DFT results

Mg₂ScCSb (P4/mmm); r2SCAN; intraband plasma frequency: 2.17 eV; rms Fermi velocity ⟨v_F²⟩^(1/2): 5.70 ×10⁵ m/s; bulk resistivity × electron mean free path: 61.7 ×10⁻¹⁶ Ω m²; minimum unscreened plasma frequency: 1.73 eV; ħω_p (max): 2.36 eV; ρ0λ along the best axis: 53.2 ×10⁻¹⁶ Ω m²